DFT results

amorphous InGaZnO4 (cooled at 270 K/ps), In atom (with a share of the trapped electrons; neighbours O at 2.05, 2.13 and 2.18 Å; nearest metal In at 2.80 Å; 4.16 Å from the defect) at an O vacancy holding one H (charge -1; as H on metal; the missing O was bonded to 2 In and 2 Ga; nearest metals Ga at 1.8 Å, Ga at 2.3 Å, In at 2.5 Å, Zn at 3.4 Å and In at 3.5 Å) / r²SCAN (remark: such values missed their lab check, which had only other elements; a learned potential made the glass; the structure isn't a minimum in HSE06; it may ionize in a larger cell; metals trap two of the electrons, and in HSE06 such forms are almost never as stable as charge +1; includes a lasting rearrangement of the glass) / ¹¹⁵In NQCC (C_Q): 297 MHz / electric field gradient asymmetry parameter: 0.68